First-principles data

We ran r²SCAN+rVV10 on hydroxylated bixbyite In2O3(111), with 3.4 bridging OH per nm², after replacing 3.4 OH per nm² by Br (1.78 nm² cell) and found that its Q_Bader (mean) of added Br bound to 2 In is -0.60 e and its average Br-In distance for added Br with 2 bonded In neighbors is 2.790 Å.
When Si(110) terminated with 1 ML H (one per top Si atom) and loaded with 2.4 HCl/nm² (surface unit cell of 1.25 nm²) is calculated with r²SCAN+rVV10 (remark: a rebuilt layer, which a real surface needn't reach), the Q_Bader (mean) of added Cl bound to 1 Si is -0.78 e and the average Cl-Si distance for added Cl with 1 bonded Si neighbors is 2.069 Å.
When HCl/β-Ga₂O₃(010) (reconstructed, initially bare, HCl coverage 5.1 nm⁻²) (surface unit cell of 1.37 nm²) is calculated with r²SCAN+rVV10 (remark: a rebuilt layer, which a real surface needn't reach), the Q_Bader (mean) of added H bound to 1 O is 0.62 e and the average H-O distance for added H with 1 bonded O neighbors is 0.984 Å.
When fluorinated monoclinic ZrO₂(001) with 7.5 bridging F/nm², after adsorption of 5.6 HF/nm² (surface unit cell of 1.07 nm²) is calculated with r²SCAN+rVV10 (remark: a rebuilt layer, which a real surface needn't reach), the Q_Bader (mean) of added F bound to 1 Zr is -0.73 e and the average F-Zr distance for added F with 1 bonded Zr neighbors is 1.976 Å.
When a rearranged form of amorphous InGaZnO4 with OH, after replacing 5.2 OH per nm² by Br (1.16 nm² cell) is calculated with r²SCAN+rVV10 (remark: a rebuilt layer, which a real surface needn't reach; one patch of a glass that a learned potential made), the Q_Bader (mean) of added Br bound to 1 Ga is -0.53 e and the average Br-Ga distance for added Br with 1 bonded Ga neighbors is 2.276 Å.
We ran r²SCAN+rVV10 on originally adsorbate-free amorphous HfO₂ following oxygen-to-chlorine exchange (5.0 O removed per nm², 2 Cl added per O removed) (surface unit cell of 1.20 nm²) (remark: a rebuilt layer, which a real surface needn't reach; one patch of a glass that a learned potential made) and found that its Q_Bader (mean) of added Cl bound to 2 Hf is -0.68 e and its average Cl-Hf distance for added Cl with 2 bonded Hf neighbors is 2.609 Å.
We ran r²SCAN+rVV10 on rearranged OH-terminated amorphous Al₂O₃ after adsorption of 1.8 HF/nm² (surface unit cell of 1.11 nm²) (remark: a rebuilt layer, which a real surface needn't reach; one patch of a glass that a learned potential made) and found that its Q_Bader (mean) of added F bound to 1 Al is -0.89 e and its average F-Al distance for added F with 1 bonded Al neighbors is 1.675 Å.
We ran r²SCAN+rVV10 on Cl-adsorbed Al(110) (θ = 6.7 Cl/nm², initially adsorbate-free surface) (surface unit cell of 0.90 nm²) and found that its Q_Bader (mean) of added Cl bound to 2 Al is -0.88 e and its average Cl-Al distance for added Cl with 2 bonded Al neighbors is 2.354 Å.
We ran r²SCAN+rVV10 on initially bare wurtzite ZnO(101̄0) with 1.5 O/nm² each replaced by 2 F (surface unit cell of 1.34 nm²) and found that its Q_Bader (mean) of added F bound to 3 Zn is -0.78 e and its average F-Zn distance for added F with 3 bonded Zn neighbors is 2.039 Å.
We ran r²SCAN+rVV10 on AlN(101̄0) + 13.0 H/nm² (adsorbed on the bare surface) (surface unit cell of 0.93 nm²) and found that its Q_Bader (mean) of added H bound to 1 Al is -0.77 e and its average H-Al distance for added H with 1 bonded Al neighbors is 1.592 Å.
When Si0.5Ge0.5(100), with OH on each dimer's Si and H on its Ge, on alternate sides of the row, after replacing 2.4 OH per nm² by Cl (surface unit cell of 1.23 nm²) is calculated with r²SCAN+rVV10 (remark: one random arrangement of the alloy), the Q_Bader (mean) of added Cl bound to 1 Si is -0.78 e and the average Cl-Si distance for added Cl with 1 bonded Si neighbors is 2.079 Å.
When initially bare Cu(110), after adsorbing 11.2 H per nm² (0.72 nm² cell) is calculated with r²SCAN+rVV10, the Q_Bader (mean) of added H bound to 3 Cu is -0.30 e and the average H-Cu distance for added H with 3 bonded Cu neighbors is 1.725 Å.
When initially bare Ni(111), after adsorbing 1.6 Cl per nm² (0.62 nm² cell) is calculated with r²SCAN+rVV10, the Bader charge averaged over added chlorine atoms that occupy fcc hollow sites and bind 3 Ni each is -0.52 e and the avg. Cl-Ni bond length (fcc hollow, added Cl bonded to 3 Ni) is 2.306 Å.
We ran r²SCAN+rVV10 on β-Si3N4(0001) with 6.0 OH and 6.0 NH per nm², after replacing 2.0 OH per nm² by F (1.50 nm² cell) (remark: the starting surface has a lower form) and found that its Q_Bader (mean) of added F bound to 1 Si is -0.88 e and its average F-Si distance for added F with 1 bonded Si neighbors is 1.594 Å.
When rearranged OH-terminated amorphous SiO₂ after adsorption of 5.5 HF/nm² (surface unit cell of 1.45 nm²) is calculated with r²SCAN+rVV10 (remark: a rebuilt layer, which a real surface needn't reach; one patch of a glass that a learned potential made), the Q_Bader (mean) of added F bound to 1 Si is -0.86 e and the average F-Si distance for added F with 1 bonded Si neighbors is 1.598 Å.
We ran r²SCAN+rVV10 on the initially bare rutile TiO₂(110) surface at HF coverage of 0.9 nm⁻² (surface unit cell of 1.15 nm²) (remark: sensitive to the slab's thickness) and found that its Q_Bader (mean) of added H bound to 1 O is 0.62 e and its average H-O distance for added H with 1 bonded O neighbors is 0.965 Å.
We ran r²SCAN+rVV10 on the GaN(0001) surface precovered with 3/4 ML OH and 1/4 ML H₂O atop Ga, with 1.9 HCl per nm² then adsorbed (surface unit cell of 1.05 nm²) (remark: a rebuilt layer, which a real surface needn't reach; the polar slab has an unscreened field; the starting surface has a lower form) and found that its Q_Bader (mean) of added Cl bound to 1 Ga is -0.62 e and its average Cl-Ga distance for added Cl with 1 bonded Ga neighbors is 2.175 Å.